Computed values

Sn2SiGe2 (C2/m), (110) facet, d_slab = 9.7 Å | HSE06 (remark: doubtful: it includes the strain energy of another functional's geometry) | γ_surf: 0.51 J m⁻²